Crystal	Space group	System	Theory	Remark	Transition level (+5/+6) above Ev [eV]	Transition level (+5/+6) below Ec [eV]
α-Al2O3	#167	Te(O) center, net spin 0 μB at charge +6 and 1 μB at charge +5	DFT-r2SCAN	it has rearranged away from the named sites; the same atoms are lower as another defect; an unsure charge correction; this method missed its lab check	0.57	6.58